At the LDA level, yttrium-doped tetragonal Hf₀.₅Zr₀.₅O₂ (space group P42/nmc) with Y on 6.25% of its cation sites and compensating vacancies on 1.56% of its O sites (on a (111) polar-phase template at +1% epitaxial strain, in its own energetically favored orientation, one Hf₁₅Zr₁₅Y₂O₆₃ quasirandom configuration) (remark: the same calculation in r2SCAN+rVV10 missed its lab check; the tetragonal cell is distorted, and is tetragonal only on average) shows an energy relative to the polar Pca21 film of 5.6 meV per formula unit. According to BEEF-vdW on rescaled rev-vdW-DF2 geometries, stepped Rh(211) with one Rh atom at a depth of 2.2 Å replaced by Ni (remark: the same calculation in rev-vdW-DF2 missed its lab check on pure metals) has a substitution energy (Ni taken from ferromagnetic solid Ni, Rh returned to solid Rh) of 0.06 eV and a segregation energy (from the like site 4.5 Å deep, negative if this site is favored) of -0.14 eV.